Computed values

crystal	symmetry	system	method	remark	result
borophosphosilicate glass (Si28B6P4O75, B:P:Si = 3:2:14)	-	reaction P-O + HBr → P-Br + H-O of one molecule with one P-O bond, at one 1.58 Å bond picked as typical, with the attacked P bonded to 4 O, and the leaving O to 1 B and 1 P at an angle of 140° to the bond, with the molecule beside it, before it reacts	r2SCAN+rVV10	the glass is a bond-switching model	Bader charge of the attacked P 3.81 e; Bader charge of the leaving O -1.58 e; Bader charge of the molecule's Br -0.47 e; Bader charge of the transferred H 0.41 e
rutile O2Ti	P4_2/mnm	Os at the Ti position, charge +3, spin 1/2, about D2h symmetry, nucleus: Ti with 6 O at 1.91 to 2.09 Å, 3.64 Å from the atom with the most spin, mean of 4 alike	DD-PBE0 on HSE06 geometries	hardly checked against measurements for such a metal	isotropic ⁴⁷Ti hyperfine coupling a -3.08 MHz; axial ⁴⁷Ti hyperfine coupling b (A∥ = a + 2b) -0.42 MHz
In-Ga-Zn oxide (amorphous, 5:1:3 metal atomic ratio)	-	O atom (bonded to 3 In and 1 Zn; 3.37 Å from the defect) at an O vacancy holding one H (charge -1; as H on metal; the missing O was bonded to 3 In and 1 Zn; nearest metals In at 1.6 Å, In at 2.0 Å, Zn at 2.1 Å, In at 2.7 Å and In at 3.4 Å)	HSE06 on r2SCAN geometries	such values missed their lab check; a learned potential made the glass; it may ionize in a larger cell; metals trap two of the electrons, and in HSE06 such forms are almost never as stable as charge +1	quadrupole coupling C_Q of ¹⁷O -1.99 MHz
orthorhombic antipolar HfO2 (space group No. 61, Pbca) containing yttrium on 6.25% of its cation sites and charge-balancing oxygen vacancies on 1.56% of its O sites	-	polar-phase (111) in-plane lattice, ε∥ = -3%, this phase in its lowest-energy epitaxial orientation, single quasirandom Hf30Y2O63 supercell	r²SCAN	not checked against measurements	shortest edge of the pseudocubic cell 4.990 Å; middle edge of the pseudocubic cell 5.036 Å; longest edge of the pseudocubic cell 5.177 Å
a-In-Zn-O (cation ratio In:Zn = 5:1)	-	In atom (bonded to 6 O at 2.10 to 2.47 Å), defect-free quenched configuration #7	HSE06 on r2SCAN geometries	such values missed their lab check, which had only other elements; a learned potential made the glass	quadrupole coupling C_Q of ¹¹⁵In 168 MHz
interstitial H near the interface of Si3N4 with GaN of either polarity	-	a-Si3N4/GaN(0001) (Ga face) interface 1, 2.7 Å into the a-Si3N4, 1 N bonded at q = +2, 1 Si bonded at q = -1	HISS	one site in one model; a metastable level in HSE06; the defect moves or rebonds away from this site; the H stays a proton, with its electrons on the stack's own atoms; the same calculation in HSE06 missed its lab check	transition level above valence band of GaN (+1/0) 3.51 eV
clean Rh(111)	-	band of the Ni-C stretch of C bonded to Ni and O (one mode per cell) at the reacting site after the step Ni(CO)4 → Ni(CO)3* + CO*, 1.0 nm² surface cell	PBEsol	such values missed their lab check in r2SCAN+rVV10; the product may have lower forms	harmonic wavenumber 515 cm-1
(2×1)-reconstructed Si(100) surface with each dimer atom capped by a single H	-	etch step Br2(g) → Br (held as an anion, near the surface but with no covalent bond to it) + Br (on a further Si and its neighbour Si), with the surface's Si-Si parted (the first reaction of Br2 near the Si-Si dimer bond of (*Si)2(*SiH)SiBr), cell area 1.18 nm²	transition-state theory on HSE06-D3(BJ)//r2SCAN+rVV10 with a ωB97M-V cluster correction	r2SCAN+rVV10 missed its lab check on barriers; another bond may react more easily	log10 of the rate of crossing the barrier in s⁻¹ (from the gas at 1 Torr, per free site, 25 °C) -7.0; log10 of the rate of crossing the barrier in s⁻¹ (from the gas at 1 Torr, per free site, 250 °C) -3.0; log10 of the rate of crossing the barrier in s⁻¹ (from the gas at 1 Torr, per free site, 600 °C) -0.8; log10 of the rate constant of crossing the barrier in s⁻¹ (from the adsorbed state, 25 °C) -0.7; log10 of the rate constant of crossing the barrier in s⁻¹ (from the adsorbed state, 250 °C) 4.9; log10 of the rate constant of crossing the barrier in s⁻¹ (from the adsorbed state, 600 °C) 7.9
In-Ga-Zn oxide (amorphous, 1:4:1 metal atomic ratio)	-	O atom (neighbours Ga at 1.90 Å (which has 4 O), Ga at 1.92 Å (4 O), In at 2.08 Å (4 O); 2.44 Å from the defect) at an O vacancy (charge 0; the missing O was bonded to 3 Ga; nearest metals Ga at 1.4 Å, Ga at 1.7 Å, Ga at 2.0 Å, Ga at 3.3 Å and Ga at 3.7 Å)	HSE06 on r2SCAN geometries	such values missed their lab check; a learned potential made the glass; includes a lasting rearrangement of the glass	quadrupole coupling C_Q of ¹⁷O 6.63 MHz; field-gradient asymmetry η 0.35
N2H4(ads) → NH2NH(ads) + H(ads) on Mo(110) at a C6H6 precoverage of 1.7 nm⁻²	-	supercell area of 1.75 nm²	rev-vdW-DF2	this method missed its lab check on clean surfaces' barriers; any barrier to entering the layer is left out	energy of the transition state relative to the gas-phase reactant -0.89 eV
AlN(10-10), with one NH2 on each top Al and one H on each top N	-	reaction N-H* + N-Ti(NH2)3* → (N)2Ti(NH2)2* + NH3 (condensation; following N-H* + TiCl4 → N-TiCl3* + HCl and then N-TiCl3* + NH3 → N-TiCl2(NH2)* + HCl and then N-TiCl2(NH2)* + NH3 → N-TiCl(NH2)2* + HCl and then N-TiCl(NH2)2* + NH3 → N-Ti(NH2)3* + HCl; the grafted Ti is bonded to one NH and one NH2 of the surface), 0.93 nm² cell	rev-vdW-DF2//r2SCAN+rVV10	not checked against measurements	activation barrier 0.39 eV; reverse barrier (from the adsorbed products) 0.48 eV
fluorinated monoclinic HfO2(-111), with 18.3 F per nm²	-	surface Hf atom (bonded to 4 F and 4 O; 2.2 Å below the adsorbate-free surface's top heavy atom) beside intact adsorbed MoF6, coverage 0.76 per nm²	PBEsol ΔSCF on r2SCAN+rVV10 geometries	its lab check passed, but had no case like this; the surface is metastable, as it has a lower form; a bond of the surface opens; less sure for a transition metal in a compound	core-level Hf 4f7/2 binding-energy shift (relative to the substrate's own line) 0.95 eV
clean Pt(111)	-	reaction Pt(MeCp)Me3 → Pt(MeCp)Me2* + Me* (dissociative adsorption), 1.07 nm² supercell	rev-vdW-DF2//r2SCAN+rVV10	r2SCAN+rVV10 missed its lab check on barriers; a higher saddle may lie on the way; crowded by its periodic images; its electronic state is in doubt	transition-state energy (relative to the separated reactants) -1.49 eV; reverse barrier 0.56 eV
c-BN	-	C at the N position complexed with a H interstitial defect, -1 charge state, S = 1/2, symmetry close to Cs	DD-PBE0 on HSE06 geometries	this charge is never the stable one	net spin on all the B atoms 0.68 electrons; net spin on all the C atoms 0.01 electrons; net spin on all the H atoms 0.07 electrons; net spin on all the N atoms 0.23 electrons
hexagonal Ru	P6_3/mmc	free-standing 2.99 nm thick (0001) film, 14 layers of atoms, upper face decorated with ordered fluorine adatoms at an areal density of 7.9 nm⁻²	r²SCAN	this method missed its lab check on elements' work functions	work function (mean of the top and bottom faces) 5.72 eV
intermediate formed when Mo(CH3)2Cl2 undergoes gas-phase ligand exchange with Al(CH3)3 to yield Mo(CH3)3Cl and Al(CH3)2Cl	-	total spin 1, having the pre-existing bonds as well as the new ones	PW6B95-D3(BJ)//ωB97X-D3(BJ)	not checked against measurements	enthalpy at 298 K relative to the separated reactants -82.2 kJ/mol